DFT results

PBEsol+DMFT run on Hf2MnSe3S3 (Cm) finished: calculated band gap = 0.4 eV
hybrid DFT (HSE06) run on Mg2ZnGeO4 (C2/m) finished: calculated band gap = 3.0 eV